Calculated properties

When SrSe4 (No. 15) is calculated with DFT (LDA) (remark: doubtful: it includes the strain energy of another functional's geometry), the ΔE_f is -0.73 eV/atom.
We ran DFT-r2SCAN on NaMgSb (No. 129) and found that its ΔE_f is -0.66 eV/atom.
When HgBe4Se4Te (Imm2) is calculated with LAK (remark: doubtful: it includes the strain energy of another functional's geometry), the ΔE_f is -0.53 eV/atom.
We ran DFT-PBEsol on La2RhSe (No. 123) and found that its ΔE_f is -1.22 eV/atom.
We ran PET-OMat-S (machine-learned potential) on CaHfCu2 (No. 123) and found that its ΔE_f is -0.09 eV/atom.
We ran DFT-r2SCAN on Ru2CuAl3 (No. 65) and found that its ΔE_f is -0.67 eV/atom.
When Nb10SnPb (No. 12) is calculated with DFT-PBEsol (remark: doubtful: it relaxed to a cell whose proportions differ from the given one's by over 8%), the ΔE_f is -0.03 eV/atom.
We ran SevenNet-0 (machine-learned potential) on CsNO2 (Imm2) and found that its ΔE_f is -1.02 eV/atom. In the lab, CsNO2 (Pm-3m) shows a formation enthalpy of -0.95727 eV/atom (298.15 K).